formula, symmetry, system, method, volume [Å³ per atom]
Cs5RbBr6, "P2/m, no. 10", -1.6% uniaxial strain along [100], PW91, 40.0